Computed values

(001)-oriented Na<sub>2</sub>CrO<sub>4</sub>·4H<sub>2</sub>O surface (P2<sub>1</sub>/c, #14), top layer H, then half a layer of Na and O
functional: r2SCAN
outer atoms move out from slab middle (H): -0.06 Å

D019 MoRh3 (P63/mmc), (10-11) surface, ending in 2 Rh over MoRh
functional: r2SCAN
outer atoms move out from slab middle (Rh): -0.12 Å

(110)-oriented La<sub>3</sub>PbI<sub>3</sub> surface (I4<sub>1</sub>32, #214), top layer half a layer of La2I4, then La3PbI3
functional: r2SCAN+rVV10
outer atoms move out from slab middle (La): -0.38 Å
outer atoms move out from slab middle (I): -0.02 Å

(011)-oriented Sn<sub>4</sub>Cu<sub>4</sub>Dy<sub>3</sub> surface (Immm, #71), top layer DyCu, then Sn
functional: r2SCAN
outer atoms move out from slab middle (Cu): -0.82 Å
outer atoms move out from slab middle (Dy): -0.26 Å

Mg2Ni3O8 (C2/m), (110) surface, ending in O over O and Mg
functional: r2SCAN+U
outer atoms move out from slab middle (O): 0.01 Å

WMnB (Pnma), (001) surface, ending in Mn over B
functional: r2SCAN
outer atoms move out from slab middle (Mn): 0.21 Å

(110)-oriented ZnPtSc<sub>2</sub> surface (Fm-3m, #225), top layer ZnPtSc2, then ZnPtSc2
functional: r2SCAN
outer atoms move out from slab middle (Sc): 0.07 Å
outer atoms move out from slab middle (Pt): -0.34 Å
outer atoms move out from slab middle (Zn): 0.00 Å

(10-11)-oriented NaBS<sub>2</sub> surface (R-3c, #167), top layer S, then BS
functional: r2SCAN
outer atoms move out from slab middle (S): -0.03 Å

(110)-oriented Pd<sub>2</sub>MgLa<sub>2</sub> surface (P4/mbm, #127), top layer half a layer of Mg, then La
functional: r2SCAN
outer atoms move out from slab middle (Mg): -0.21 Å

(11-20)-oriented LaCaPS surface (R3m, #160), top layer LaCaPS, then LaCaPS
functional: r2SCAN+rVV10
outer atoms move out from slab middle (S): -0.14 Å
outer atoms move out from slab middle (La): -0.09 Å
outer atoms move out from slab middle (Ca): -0.24 Å
outer atoms move out from slab middle (P): 0.04 Å

(001)-oriented SnYb surface (P4/mmm, #123), top layer half a layer of Yb, then Sn
functional: r2SCAN
outer atoms move out from slab middle (Yb): -0.56 Å

(101)-oriented C<sub>12</sub>H<sub>12</sub>F<sub>4</sub>O<sub>8</sub>Zn surface (P-1, #2), top layer H (out of HF), then H, half a layer of H<sub>2</sub>C<sub>2</sub>O<sub>2</sub>, F (out of HF) and H<sub>2</sub>CF
functional: r2SCAN+rVV10
outer atoms move out from slab middle (H): 0.00 Å